deposition of solid Mo from MoOCl3 vapor and 3/2 equiv of gaseous CH3OH with 3/2 HCHO, 1/2 O2 and 3 HCl as gas-phase byproducts | r²SCAN+rVV10//rev-vdW-DF2 (remark: this method missed its lab check, putting depositions too far uphill) | reaction energy (electronic) 4.95 eV | Gibbs free energy of reaction at 200 °C and 1 bar partial pressure of each gas 3.16 eV | Gibbs free energy of reaction at 300 °C and 1 bar partial pressure of each gas 2.87 eV | Gibbs free energy of reaction at 400 °C and 1 bar partial pressure of each gas 2.58 eV